Simulation summary

* LuScB2O6 (R-3): PET-OMat-S (machine-learned potential) E_mix (ref. LuBO3 and ScBO3, both R-3c) -1.279 meV per atom